Calculated properties

* Ir6Zn3ZrAl2 in No. 71: PET-OMat-S (machine-learned potential) volume per atom 14.5 Å3/atom